Simulation summary

* AgGa₂AsTe₂ in I-4m2: r2SCAN lowest optical phonon frequency at Γ (imaginary shown as negative) 24.66 cm⁻¹, average lattice thermal conductivity at 300 K 2.856 W/mK, lattice thermal conductivity perpendicular to the c axis at 300 K 3.494 W/mK, mean κ_lat of the monoisotopic crystal at T = 300 K 2.887 W/mK
* GaAlS₂Se in Cm, -0.5% biaxial strain in the (100) plane: PET-OMAD-S (machine-learned potential) lowest optical phonon frequency at Γ (imaginary shown as negative) 74.88 cm⁻¹
* CSe₂ in C2/c: r2SCAN+D3(BJ) lowest optical phonon frequency at Γ (imaginary shown as negative) 38.40 cm⁻¹
* Ta₂Si in I4/mcm, +2.4% uniaxial strain along [100]: HSE06 lowest optical phonon frequency at Γ (imaginary shown as negative) 113.4 cm⁻¹
* BaAl₂PbO₆ in R-3: HSE06 lowest optical phonon frequency at Γ (imaginary shown as negative) 69.68 cm⁻¹
* Hg₇Cu in Fmmm: WC (remark: doubtful: it relaxed to a cell whose proportions differ from the given one's by over 8%) lowest optical phonon frequency at Γ (imaginary shown as negative) 43.52 cm⁻¹
* BiO₂ in C2/c: PET-OMat-S (machine-learned potential) lowest optical phonon frequency at Γ (imaginary shown as negative) 50.40 cm⁻¹
* LaFClI in R3m, +0.75% biaxial strain in the (0001) plane: r2SCAN+D3(BJ) lowest optical phonon frequency at Γ (imaginary shown as negative) 78.79 cm⁻¹
* LiIrSe₂ in R-3m, +3% biaxial strain in the (11-20) plane, other dimensions held: PBEsol lowest optical phonon frequency at Γ (imaginary shown as negative) -65.02 cm⁻¹
* NbTaCo in Imma: r2SCAN (remark: doubtful: a missing or small moment may come from starting with too little spin, or none) lowest optical phonon frequency at Γ (imaginary shown as negative) -45.47 cm⁻¹
* ordered Ta₀.₅Nb₀.₅As₀.₅P₁.₅ in Cm: r2SCAN lowest optical phonon frequency at Γ (imaginary shown as negative) 145.5 cm⁻¹
* ordered Cd₀.₇₅Hg₀.₂₅S₀.₅Te₀.₅ in R3m: PET-OMAD-S (machine-learned potential) lowest optical phonon frequency at Γ (imaginary shown as negative) 16.55 cm⁻¹